monoclinic Sn2GeSiO8 (P2/m, monoclinic) | DFT-r2SCAN | enthalpy of formation: -2.01 eV atom⁻¹